Calculated properties

With r²SCAN, we obtain for the H interstitial at Si3N4/polar Al0.25Ga0.75N interfaces (inside the a-Si3N4 film, 0.1 Å from its boundary with nitrogen-face Al0.25Ga0.75N(000-1) (interface no. 2), bonding partners 1 N at net charge +1, 1 Si at net charge -1) (remark: one site in one model; one charge is only metastable; the H stays a proton, with its electrons on the stack's own atoms; the same calculation in HSE06 missed its lab check) a transition level above valence band of Al0.25Ga0.75N (+1/0) of 3.07 eV.